PdCu14As (Amm2) / r2SCAN / 4p-projected electron count per As site in the occupied bands 3.9 / As 4p-band center vs. EF (occupied states) -5.08 eV
ZrCu2Al2 (P4/nmm, no. 129) / r2SCAN / 4d-projected electron count per Zr site in the occupied bands 3.1 / Zr 4d-band center vs. EF (occupied states) -1.78 eV / 3d-projected electron count per Cu site in the occupied bands 9.7 / Cu 3d-band center vs. EF (occupied states) -3.72 eV / 3p-projected electron count per Al site in the occupied bands 2.6 / Al 3p-band center vs. EF (occupied states) -3.08 eV
Y2Rh12Sb7 (P-3, no. 147) / r2SCAN / 4d-projected electron count per Y site in the occupied bands 2.0 / Y 4d-band center vs. EF (occupied states) -2.82 eV / 4d-projected electron count per Rh site in the occupied bands 8.5 / Rh 4d-band center vs. EF (occupied states) -2.60 eV / 5s-projected electron count per Sb site in the occupied bands 1.5 / Sb 5s-band center vs. EF (occupied states) -10.73 eV
Eu3GaP3 (Cmce, no. 64) / r²SCAN+rVV10 / 5d-projected electron count per Eu site in the occupied bands 1.5 / 4f-projected electron count per Eu site in the occupied bands 6.8 / Eu 4f-band center vs. EF (occupied states) -0.34 eV / 4s-projected electron count per Ga site in the occupied bands 0.9 / Ga 4s-band center vs. EF (occupied states) -8.26 eV / 4p-projected electron count per Ga site in the occupied bands 1.8
La2Rh3InGe4 (P-4m2, no. 115) / r2SCAN / 4p-projected electron count per Ge site in the occupied bands 2.7 / Ge 4p-band center vs. EF (occupied states) -3.18 eV
Ba2CeTiO6 (C2/m) / r2SCAN / 3d-projected electron count per Ti site in the occupied bands 1.9 / occupied Ti 3d band center relative to the valence band maximum -2.63 eV / 2p-projected electron count per O site in the occupied bands 5.0 / occupied O 2p band center relative to the valence band maximum -1.62 eV
NiPt2 (Cmcm, no. 63) / r2SCAN / 3d-projected electron count per Ni site in the occupied bands 8.7 / Ni 3d-band center vs. EF (occupied states) -2.10 eV / 5d-projected electron count per Pt site in the occupied bands 9.0 / Pt 5d-band center vs. EF (occupied states) -3.64 eV
Ca2Ir3Al (R-3m, no. 166) / r2SCAN / 5d-projected electron count per Ir site in the occupied bands 8.3 / Ir 5d-band center vs. EF (occupied states) -2.43 eV / 3p-projected electron count per Al site in the occupied bands 2.4 / Al 3p-band center vs. EF (occupied states) -3.39 eV
Hf3Ni3PdAs4 (Pm, no. 6) / r2SCAN / 5d-projected electron count per Hf site in the occupied bands 3.1 / Hf 5d-band center vs. EF (occupied states) -3.37 eV / 3d-projected electron count per Ni site in the occupied bands 8.9 / Ni 3d-band center vs. EF (occupied states) -2.32 eV / 4d-projected electron count per Pd site in the occupied bands 9.1 / Pd 4d-band center vs. EF (occupied states) -4.10 eV
LaNiSi (P21/c) / r2SCAN / 5d-projected electron count per La site in the occupied bands 2.2 / La 5d-band center vs. EF (occupied states) -2.47 eV / 4f-projected electron count per La site in the occupied bands 0.2 / La 4f-band center vs. EF (occupied states) -1.86 eV / 3d-projected electron count per Ni site in the occupied bands 8.9 / Ni 3d-band center vs. EF (occupied states) -2.51 eV
Zr3Zn2Ga (Cmmm, no. 65) / r2SCAN / 4p-projected electron count per Ga site in the occupied bands 2.6 / Ga 4p-band center vs. EF (occupied states) -2.47 eV
Sr2CeTaO6 (P2_1/c, no. 14) / r²SCAN+U / 2p-projected electron count per O site in the occupied bands 5.0 / occupied O 2p band center relative to the valence band maximum -4.59 eV
CsCuCoBr5 (P-1, no. 2) / r²SCAN+U+rVV10 / 5p-projected electron count per Cs site in the occupied bands 6.0 / occupied Cs 5p band center relative to the valence band maximum -7.17 eV / 3d-projected electron count per Cu site in the occupied bands 9.5 / occupied Cu 3d band center relative to the valence band maximum -2.38 eV / 3d-projected electron count per Co site in the occupied bands 7.3 / occupied Co 3d band center relative to the valence band maximum -3.88 eV
ErBi2O4Br (P4/mmm, no. 123) / r2SCAN / 2p-projected electron count per O site in the occupied bands 5.0 / occupied O 2p band center relative to the valence band maximum -2.50 eV / 4p-projected electron count per Br site in the occupied bands 5.5 / occupied Br 4p band center relative to the valence band maximum -1.78 eV
Gd2Ru2Ir3B4 (Fmmm, no. 69) / r2SCAN / 5d-projected electron count per Ir site in the occupied bands 7.8 / Ir 5d-band center vs. EF (occupied states) -3.78 eV / 2p-projected electron count per B site in the occupied bands 2.4 / B 2p-band center vs. EF (occupied states) -4.23 eV
VFe4Ga3 (Fmmm, no. 69) / r2SCAN / 4p-projected electron count per Ga site in the occupied bands 2.6 / Ga 4p-band center vs. EF (occupied states) -4.19 eV